DFT results

At the HSE06+D3 level, Br3GeH4N in R3, no. 146 (same cell size and shape as H4GeNCl3) shows a nearest-neighbor distance averaged over all atoms of 1.634 Å and a Br-site bond length averaged over the 2 nearest neighbours of 2.425 Å.

According to PBEsol, Ge2TaV2 in P4/mbm, no. 127 (uniaxially strained by +2% along [100]) has a N(E) within ~0.2 eV of E_F of 0.792 states/eV per atom, a ΔE vs. the undeformed cell of -0.511 meV per atom and a uniaxial stress σ (positive in tension) of 1.752 GPa.

At the SevenNet-0 (machine-learned potential) level, La3Pd4Cu4 in Immm (+0.5% uniaxial strain along [100]) shows a volume of 19.8 Å³ per atom.

According to PBEsol, FeMnNi5Pt in Amm2, no. 38 (uniaxially strained by +3% along [100]) has a largest Pt–ligand distance in the first coordination shell of 2.602 Å and an average Poisson strain of -0.995 %.